Simulation summary

Q: What does r²SCAN+rVV10 give for a neutral As atom on C's site in clean diamond (001) 2x1 (1.01 nm² surface cell) (remark: a carrier lies partly on the slab's underside; includes a rearrangement of the surface; the reference's carrier lies at the surface, so it depends on that one's depth)?
A: The mean length of the As atom's bonds to the host (in the top atomic layer) is 1.98 Å.